r2SCAN+rVV10 gives single Ir atom on freestanding 1H-phase WS2 monolayer with two S vacancies on opposite faces at nearest sites (adsorbed state, relaxed) (remark: this method missed its lab check) an atom-to-midplane distance of the sheet of 1.87 angstrom.
transition-state theory on rev-vdW-DF2//r2SCAN+rVV10 predicts that the reaction C (second layer) + Si (top layer) → C (top layer) + Si (second layer) (direct exchange between the top two layers; the two bonded atoms swap places directly, with no adatom or vacancy to help) on biaxially strained Cl-covered Si(001)-(2×1), ε = +3.0% (2.51 nm² supercell) (remark: not checked against measurements) has a log10 of the rate constant in s⁻¹ at 400 °C of -4.7, a log10 of the rate constant in s⁻¹ at 600 °C of -0.6, a log10 of the rate constant in s⁻¹ at 800 °C of 2.0 and a log10 of the rate constant in s⁻¹ at 1000 °C of 3.8.
transition-state theory on optB88-vdW//r2SCAN+rVV10 predicts that the reaction O-H* + Hf(OtBu)4 → O-Hf(OtBu)3* + tBuOH (Hf(OtBu)4 = tetrakis(tert-butoxo)hafnium) at a full inhibitor layer of butylphosphonic acid (bound by BuPO3H2 + OH* → PC4H10O3* + H2O; 3.3 per nm²) on amorphous HfO2 with 6.7 OH per 100 Å² of surface (1.19 nm² periodic slab, gas held at 10 Pa) (remark: not checked against measurements; crowded by its periodic images; from a constrained structure, not a true saddle; one patch of a glass that a learned potential made; other bonds change too; the final products' energy is unknown; with estimated vibrations) has a lg(r_net / s⁻¹) per site, competing pathways excluded, T = 150 °C of -76.3, a lg(r_net / s⁻¹) per site, competing pathways excluded, T = 250 °C of -63.3 and a lg(r_net / s⁻¹) per site, competing pathways excluded, T = 350 °C of -54.4.
DFT-r2SCAN gives Pt on Ni's site at the antiphase boundary on (112) in NiAl (Pm-3m) (with a shift of 1/2[11-1]) (remark: not checked against measurements) an E_seg at the site nearest the fault plane, negative for binding of -0.338 eV.
harmonic transition-state theory on optB88-vdW//rev-vdW-DF2 gives the reaction AlBrI* → AlI* + Br* on Al-terminated Al3Ta(110) (remark: the same calculation in rev-vdW-DF2 missed its lab check on barriers; the surface itself rearranges) a log10 of the reverse rate coefficient in s⁻¹ per surface site at 300 °C, for unit coverages of the reacting species of 12.2.
transition-state theory on rev-vdW-DF2//r2SCAN+rVV10 predicts that the reaction [C5H7O2]* + RuCp2 → C5H5* + [C5H7O2]Ru(C5H5)* (RuCp2 = bis(cyclopentadienyl)ruthenium) at a full inhibitor layer of acetylacetone (enol) (bound by Hacac → C5H7O2* + ½ H2; 3.4 per nm²), less one molecule per cell, on bare TiN(100) surface (1.78 nm² periodic slab, gas held at 10 Pa) (remark: not checked against measurements; from a constrained structure, not a true saddle; the final products' energy is unknown; with estimated vibrations) has a lg(r_net / s⁻¹) per site, competing pathways excluded, T = 150 °C of -55.4, a lg(r_net / s⁻¹) per site, competing pathways excluded, T = 250 °C of -44.7 and a lg(r_net / s⁻¹) per site, competing pathways excluded, T = 350 °C of -37.5.
scalar-relativistic r2SCAN predicts that the Fe + I system (two neutral atoms in free space) (energies in the center-of-mass system, collision at zero impact parameter, lowest state found) (remark: not checked against measurements) has a minimum internuclear distance at a collision energy of 1 eV of 1.844 angstrom, a minimum internuclear distance at a collision energy of 3 eV of 1.762 angstrom, a minimum internuclear distance at a collision energy of 10 eV of 1.595 angstrom, a minimum internuclear distance at a collision energy of 30 eV of 1.380 angstrom, a minimum internuclear distance at a collision energy of 100 eV of 1.106 angstrom and a minimum internuclear distance at a collision energy of 300 eV of 0.866 angstrom.
r2SCAN+rVV10 predicts that Zr(NEtMe)4 adsorbed on bare Mo(110) (molecular adsorption, coverage 0.65 nm⁻²) has a Q_Bader(adsorbate), net of -0.45 e and a change in surface work function due to the adsorbate of -1.56 eV.
harmonic transition-state theory on r2SCAN+rVV10//rev-vdW-DF2 predicts that the decomposition of surface-bound CH3CH2CH2 to surface-bound CH3CH2CH and hydrogen adatom on Ir(211) (remark: the same calculation in rev-vdW-DF2 missed its lab check on barriers) has a lg(k_fwd/s⁻¹) at 200 °C of 12.8, a lg(k_fwd/s⁻¹) at 300 °C of 12.9, a lg(k_fwd/s⁻¹) at 400 °C of 13.0 and a log10 of the reverse rate coefficient in s⁻¹ per surface site at 300 °C, for unit coverages of the reacting species of 7.4.
DFT-r2SCAN gives the As-As pair (As_Si–As_Si) in diamond cubic silicon (q = 0) (remark: such values missed their lab check; one k-point can split like atoms by about 0.3 eV; the frozen core may make Si's shifts 10 to 20% too large) an initial-state EB(defective) − EB(pristine) for Si 2p, averaged over 3 atoms 2.7 Å from the defect center of 0.28 eV, an initial-state EB(defective) − EB(pristine) for Si 2p, averaged over 3 atoms 3.6 Å from the defect center of 0.28 eV, an initial-state ΔEB(Si 2p) w.r.t. perfect crystal (avg. of 3 atoms at r = 4.3 Å from defect center, lower-valued of 2 site types at this r) of -0.06 eV, an initial-state ΔEB(Si 2p) w.r.t. perfect crystal (avg. of 2 atoms at r = 4.3 Å from defect center, higher-valued of 2 site types at this r) of 0.05 eV, an initial-state EB(defective) − EB(pristine) for Si 2p, averaged over 3 atoms 4.9 Å from the defect center of -0.01 eV and an initial-state EB(defective) − EB(pristine) for Si 2p, averaged over 2 atoms 6.3 Å from the defect center of -0.15 eV.
PBE0-D3(BJ)//ωB97X-D3(BJ) gives gas-phase dissociative attachment (e + AlCl2(NSi2H6) → NSi2H6 + AlCl2⁻) (remark: not checked against measurements) a 0 K thermochemical threshold energy of 2.35 eV.
DFT (LDA) predicts that polar o-HfO2 co-doped on the cation sublattice with In (12.5%) and Nb (12.5%) (zero stress, one Hf24In4Nb4O64 special quasirandom structure (SQS)) (remark: not checked against measurements) has an average high-frequency dielectric constant ε∞ of 5.41.
RPBE on rescaled r2SCAN geometries predicts that diffusion of interstitial H in tetragonal iridium oxide (P42/mnm) (remark: not checked against measurements) has an activation barrier for 3D migration neglecting zero-point vibrational energy of 1.66 eV and an activation energy for three-dimensional migration including r2SCAN zero-point energy of 1.58 eV.
r2SCAN+rVV10 gives a free-standing (011) film of 12 cation layers cut from polar orthorhombic (Pca21) ZrO2 (polar axis c, bare, faces named by its polarization as cut) (remark: not checked against measurements; the film left that phase as it relaxed, and what it became depends on the search) a mean M–(μ_3-O) bond distance on the face with positive bound charge of 2.16 angstrom and an average q_Bader of O bound to 3 cations (P+ face) of -1.32 e.
LAK on r2SCAN geometries predicts that an O atom (neighbours Ga at 1.83 Å (which has 4 O), Ga at 1.90 Å (3 O), In at 2.27 Å (6 O); 4.88 Å from the defect) at an O vacancy holding one H (charge 0; as H on metal; the missing O was bonded to 2 Ga and 1 Zn; nearest metals Ga at 1.9 Å, Zn at 2.5 Å, Ga at 2.9 Å, Ga at 3.0 Å and In at 3.6 Å) in InGaZnO4 in the amorphous phase (remark: a learned potential made the glass; this form is never the stable one in HSE06) has a Ns↑ − Ns↓ in the atom's PAW sphere of 0.003 electrons and a p-projected spin density integrated over the atomic PAW sphere of 0.060 electrons.
r2SCAN+rVV10 predicts that NO on the bare ruthenium (0001) surface (molecular adsorption, coverage 0.99 nm⁻²) has a Q_Bader(adsorbate), net of -0.70 e, a change in surface work function due to the adsorbate of 0.29 eV and an absolute net spin population of the adsorbate from Hirshfeld analysis of 0.00 Bohr magnetons.
r2SCAN+rVV10 gives the reaction [CHO2]* + Hf(NMe2)4 → NMe2* + [CHO2]Hf(NMe2)3 (Hf(NMe2)4 = tetrakis(dimethylamido)hafnium) at a full inhibitor layer of HCOOH (bound by HCOOH + OH* → CHO2* + H2O; 4.1 per nm²) on amorphous SiO2 with 4.1 OH per 100 Å² of surface (surface cell area 1.45 nm²) (remark: an unconfirmed saddle; one patch of a glass that a learned potential made; the slab has a lower form) a Hf–O distance between the reacting atoms in the transition state of 4.09 angstrom, a N–Si distance between the reacting atoms in the transition state of 2.92 angstrom, a Hf–N distance between the reacting atoms in the transition state of 2.24 angstrom and an O–Si distance between the reacting atoms in the transition state of 1.64 angstrom.
r2SCAN+rVV10 predicts that a shorted LaNiO3(001)/KNbO3(001)/LaNiO3(001) MFM stack (tetragonal P4mm ferroelectric, NiO2 electrode termination) (17 cation planes thick, ending in KO, cubic perovskite LaNiO3 strained to fit the film, abrupt single-domain model, at the interface that the polarization points toward) (remark: not checked against measurements) has an interplanar distance from the film's interfacial cation layer to the nearest electrode plane of 1.91 angstrom, an electrode rumpling (first atomic layer) of 0.24 angstrom, a Bader charge summed over the near half of the electrode, per interface area of -0.23 e/nm², an average net charge on the film's outermost oxygen atoms from Bader analysis of -1.09 e and a greatest out-of-plane protrusion of the film's O atoms past its interfacial cation layer of -0.10 angstrom.
r2SCAN on r2SCAN+rVV10 geometries predicts that the reaction Si-OH + H2O → Si-OH + H2O of one molecule with one Si-OH bond in amorphous Si36O75H6 cell representing SiO2 with one OH per six silicon atoms (at a representative 1.62 Å Si–O bond, with the attacked Si coordinated by 4 O, and the leaving O by 1 H and 1 Si at 118° to that bond) (remark: not checked against measurements; the glass is a bond-switching model) has a ΔE(free molecule + empty glass → pre-reaction complex) of -0.37 eV.
scalar-relativistic r2SCAN predicts that the Cd–Cd pair (neutral atoms, isolated) (lowest-lying state found, unrestricted orbitals) has a Nα − Nβ at R = 1.5 Å of 2, a Nα − Nβ at R = 1.6 Å of 0.00, a Nα − Nβ at R = 1.8 Å of 0.00, a Nα − Nβ at R = 2 Å of 0.00, a Nα − Nβ at R = 2.2 Å of 0.00 and a Nα − Nβ at R = 2.4 Å of 0.00.
r2SCAN-D4//ωB97X-D3(BJ) gives the gas-phase dissociation SiH2(OEt)2 → SiH(OEt)2 + H (remark: not checked against measurements) a bond strength (BDE, 0 K) of 3.82 eV.
LAK on r2SCAN geometries gives an O atom (bonded to 1 In, 1 Ga and 2 Zn; 3.68 Å from the defect) at an O vacancy holding two H (charge +2; as one H on metal and a hydroxyl; the missing O was bonded to 2 Ga and 1 Zn; nearest metals Ga at 1.7 Å, Zn at 1.9 Å, Ga at 2.5 Å, Ga at 3.1 Å and In at 3.5 Å) in a-InGaZnO (In:Ga:Zn = 1:3:2) (remark: such values missed their lab check; a learned potential made the glass) an oxygen-17 quadrupolar coupling C_Q of -1.92 MHz.
r2SCAN on HSE06 geometries predicts that the vacancy-Fe pair (v_N–Fe_Ga) in wurtzite gallium nitride (P63mc) (charge +2, spin 2, about Cs symmetry, nucleus: Ga with 4 N at 1.94 to 1.96 Å, 3.09 Å from the atom with the most spin, mean of 2 alike) (remark: the isotropic part lacks core polarization; in a test radical the isotropic part was over 25% off the all-electron value) has an isotropic hf interaction constant a of ⁶⁹Ga of 8.39 MHz and a b(⁶⁹Ga) (axial hf term, A∥ = a + 2b) of 1.22 MHz.
LAK on r2SCAN geometries gives an O atom (neighbours Ga at 1.89 Å (which has 4 O), Ga at 1.98 Å (4 O), Ga at 1.98 Å (4 O), In at 2.57 Å (5 O); 2.51 Å from the defect) at an O vacancy (charge +2; the missing O was bonded to 2 In and 1 Ga; nearest metals Ga at 2.2 Å, In at 2.5 Å, In at 2.6 Å, Ga at 3.1 Å and In at 3.4 Å) in a-InGaZnO (In:Ga:Zn = 1:4:1) (remark: such values missed their lab check; a learned potential made the glass) an oxygen-17 quadrupolar coupling C_Q of 3.36 MHz and an asymmetry parameter of the nuclear quadrupole interaction of 0.52.